Calculated properties

When Sc2AlN3 in Immm (-0.5% biaxial strain in the (001) plane) is calculated with r2SCAN meta-GGA, the hole conductivity effective mass (directional harmonic mean) is 0.399 m_e, the ΔE vs. the undeformed cell is 0.851 meV/atom and the mean in-plane stress σ<sub>∥</sub> (positive = tensile) is -2.643 GPa.
We ran r2SCAN meta-GGA on Cs5Cl4I in P4/mmm (remark: doubtful) and found that its hole conductivity effective mass (directional harmonic mean) is 1.221 m_e.
When Ga<sub>2</sub>NCl in #31 is calculated with DFT-LDA, the hole conductivity effective mass (directional harmonic mean) is 0.544 m_e.
We ran PW91 on Ga<sub>2</sub>AlN<sub>3</sub> in #164 (at 8 GPa) (remark: doubtful) and found that its hole conductivity effective mass (directional harmonic mean) is 0.733 m_e.
We ran DFT (PBE) on KScTi2O6 in Amm2 (on the lattice of KScZr2O6) and found that its hole conductivity effective mass (directional harmonic mean) is 1.857 m_e.
We ran r2SCAN meta-GGA on La<sub>4</sub>Y<sub>2</sub>O<sub>9</sub> in #12 (at 15 GPa) (remark: doubtful) and found that its hole conductivity effective mass (directional harmonic mean) is 1.512 m_e.
We ran DFT (PBEsol) on LiAlHf<sub>2</sub>O<sub>6</sub> in #25 (on the lattice of LiAlTi2O6) (remark: doubtful) and found that its hole conductivity effective mass (directional harmonic mean) is 3.114 m_e.
We ran DFT (PBEsol) on Li<sub>2</sub>VNbO<sub>6</sub> in #38 (remark: doubtful) and found that its hole conductivity effective mass (directional harmonic mean) is 3.022 m_e.
We ran DFT (PBE) on ordered Zr<sub>0.5</sub>Ti<sub>0.5</sub>O<sub>2</sub> in #65 (+1% biaxial strain in the (001) plane) and found that its hole conductivity effective mass (directional harmonic mean) is 2.366 m_e, its ΔE vs. the undeformed cell is 2.306 meV/atom and its mean in-plane stress σ<sub>∥</sub> (positive = tensile) is 3.172 GPa.
We ran DFT (PBE) on ScAlO3 in R3 and found that its hole conductivity effective mass (directional harmonic mean) is 1.268 m_e.
We ran DFT (PBEsol) on ordered Sn<sub>0.375</sub>Si<sub>0.625</sub> in #15 and found that its hole conductivity effective mass (directional harmonic mean) is 0.157 m_e.
When Ba<sub>2</sub>ZrSnO<sub>6</sub> in #123 is calculated with DFT (PBEsol) (remark: doubtful), the hole conductivity effective mass (directional harmonic mean) is 1.095 m_e.